Computed values

- amorphous SiO2 with 4.1×10¹⁴ OH/cm², tetrakis(dimethylamido)molybdenum adsorbed on a full inhibitor layer of (dimethylamino)trimethylsilane (bound by SiMe3(NMe2) + H* → SiC3H9* + C2H7N; 2.8 per nm²), 1.45 nm² cell: optB88-vdW//r²SCAN+rVV10 (remark: not checked against measurements; one patch of a glass that a learned potential made; the slab has a lower form) molecular adsorption energy (negative if bound) -0.77 eV
- interstitial O in amorphous In-Ga oxide (In:Ga = 1:2), at a site where it rests at charge 0 as a peroxide ion, with O bonded to Ga at 1.82 Å, and O bonded to Ga at 1.81 Å, Ga at 2.22 Å: HISS (remark: a learned potential made the glass; not checked against measurements, and a related check on crystals missed; a single hole may be bound too weakly; one site in one model; includes a lasting rearrangement of the glass; a lower form of another sort isn't counted) effective correlation energy U -1.52 eV
- amorphous Si2N2O with 1.7 NH2, 3.4 OH and 3.4 NH per nm², surface O atom (bonded to 2 Si; 2.8 Å below the surface's top heavy atom; one of 5 alike): r²SCAN ΔSCF on r²SCAN+rVV10 geometries (remark: its lab check passed, but had no case like this; one small patch, and a learned potential made the glass; the surface is metastable, as it has a lower form) core-level O 1s binding energy (from the vacuum level, calibrated to one measured line) 536.64 eV, core-level O 1s binding-energy shift (relative to the substrate's own line) 0.29 eV, initial-state part of the O 1s shift (relative to the substrate's own line) 0.04 eV, final-state (screening) part of the O 1s shift (relative to the substrate's own line) 0.25 eV
- loss of Cl⁻ from RhCl4 on gas-phase electron attachment to leave neutral RhCl3: CCSD(T)//ωB97X-D3(BJ) (remark: not checked against measurements; a ground state's spin is unsure) thermochemical threshold energy at 0 K -1.62 eV
- surface step CH3CC* + O* → CH2CC* + OH* on the (110) face of molybdenum: rev-vdW-DF2 (remark: this method missed its lab check) activation barrier from the separately adsorbed reactants 1.72 eV
- gas-phase reaction GeI3 → GeI2 + I: a collision-limit estimate on PBE0-D3(BJ) (remark: not checked against measurements) log10 of an upper bound on the high-pressure rate constant in s⁻¹ (200 °C) 3.6, log10 of an upper bound on the high-pressure rate constant in s⁻¹ (300 °C) 5.8, log10 of an upper bound on the high-pressure rate constant in s⁻¹ (400 °C) 7.4
- silicon replacing nickel at a Σ5 (210)[001] symmetrical tilt boundary in CsCl-structured NiAl, 5.45 solute atoms per nm²: LAK + Landauer transport (remark: the same calculation in r2SCAN missed its lab check on pure metals' clean boundaries; may not be converged) specific resistance added to the clean boundary's 0.55 fΩ m², specific resistance 1.40 fΩ m², mean electron reflection probability 58.7 %, Landauer conductance per area 0.4187 ×10¹⁵ S/m²
- beta-N4Si3, Sn_Si defect, charge -1, spin 1/2, about Cs symmetry, nucleus: Si with 4 N at 1.71 to 1.73 Å, 5.88 Å from the atom with the most spin, mean of 2 alike: PBEsol on HSE06 geometries (remark: this charge is never the stable one) net spin on the atom (in its Voronoi cell) 0.003 electrons
- pair of C11b MoSi2(110) leads with 2.8 × 10¹⁴ atoms cm⁻² of Cl between them, listed from the bottom up, close-packed rows parallel: LAK + Landauer transport (remark: the same calculation in r2SCAN missed its lab check on sharp joins of pure metals; an idealized interface; sensitive to the cell, as the crystal has few channels) specific resistance 8.68 fΩ m², mean electron reflection probability 47.5 %, Landauer conductance per area 0.05471 ×10¹⁵ S/m²
- atomic O adsorbed on TiN(111), with a full layer of F in the places of the next N, coverage 1.08 per nm²: r²SCAN+rVV10 (remark: an idealized termination; a bond of the surface opens) shortest bond from adsorbate O to surface Ti 1.93 Å
- hydroxylated monoclinic HfO2(-111), with 2.3 terminal OH and 2.3 bridging OH per nm², N atom (bonded to N) of intact adsorbed N2O, coverage 0.76 per nm²: PBEsol ΔSCF on r²SCAN+rVV10 geometries (remark: not checked against measurements; less sure, as electrons probably drifted into a level that the hole pulls down) core-level N 1s binding-energy shift (relative to N bonded to N in gaseous N2O) -1.40 eV
- gaseous InI3, name: indium triiodide: ωB97X-D3(BJ) In-I distance (center to ligand) 2.595 Å, I-In-I angle 120 degrees
- pseudomorphic Os/c-TaN(100) with a clean substrate surface: rev-vdW-DF2 (remark: the same calculation in r2SCAN+rVV10 missed its lab check on wetting; depends on the slab's thickness, as the crystal is unstable; includes a change of the substrate itself; a soft, vacancy-free slab, unlike the real crystal; the slab's layers can slide, which moves energies by 0.2 eV) energy per atom to add monolayer 1 from the unstrained bulk metal (negative if it wets) 1.75 eV, change in surface energy from the first monolayer, against the bulk metal 2.91 J/m², binding energy per atom of the first monolayer against free atoms (positive if bound) 6.97 eV
- gas-phase reaction H2O2 → 2 OH: ωB97M(2)//PBE0-D3(BJ) (remark: not checked against measurements) reaction enthalpy at 298 K 207.3 kJ/mol
- the reaction Ti(CH2)(CH3)* → Ti(CH3)* + CH2* on Si-terminated C49-TiSi2(021) (axes a < c < b): rev-vdW-DF2 (remark: this method missed its lab check) activation barrier from the adsorbed reactant 0.85 eV
- gaseous Sn(OtBu)4, name: tetrakis(tert-butoxo)tin: ωB97X-D3(BJ) zero-point energy 13.785 eV